Simulation summary

Q: What does AM05 give for the Al-La compound AlLa2 (#123) (on the lattice of MgLa2)?
A: The density of states N(E) averaged over approximately EF ± 0.2 eV is 1.122 states/eV per atom.

Task: estimate the v2-sregTM result for C4Nb2SiTa (#156) (at 4.5 GPa).
Answer: density of states N(E) averaged over approximately EF ± 0.2 eV 0.421 states/eV per atom

Task: estimate the BEEF-vdW result for the strontium palladium antimonide SrPd2Sb (#166).
Answer: density of states N(E) averaged over approximately EF ± 0.2 eV 0.492 states/eV per atom and mean Fermi velocity ⟨vF⟩ 5.498 10⁵ m/s

Q: What does hybrid DFT (HSE06) give for TaNb3RuN5 (P3m1)?
A: The density of states N(E) averaged over approximately EF ± 0.2 eV is 0.318 states/eV per atom.